## amorphous HfO2 with 6.7×10¹⁴ OH/cm², tetrakis(dimethylamido)hafnium adsorbed on a full inhibitor layer of imidazole (bound by imidazole + OH* → C3H3N2* + H2O; 3.3 per nm²), 1.19 nm² of surface per supercell
rev-vdW-DF2//r2SCAN+rVV10 results
remark: not checked against measurements; one patch of a glass that a learned potential made
molecular adsorption energy (negative if bound): -1.19 eV